Formula; System; Method; Remark; E_des of the etch product [eV]
amorphous-phase HfO2, θ(F) = 6.7 nm⁻²; reaction Hf(CH3)2* + 2 F* → Hf vacancy + HfF2(CH3)2(g) at a top Hf atom (originally bonded to 5 F and 1 O), periodic surface cell, 1.19 nm² in area; r²SCAN+rVV10; "not checked against measurements; a state may be metastable; one patch of a glass that a learned potential made; the surface is metastable, as it has a lower form"; 3.91
fluorinated α-Al2O3(0001), θ(F) = 15.3 nm⁻²; reaction Al(OCH3)* + 2 F* → Al vacancy + AlF2(OCH3)(g) at a top Al atom (originally bonded to 3 O and 3 F), periodic surface cell, 1.37 nm² in area; RPBE//r²SCAN+rVV10; not checked against measurements; 2.48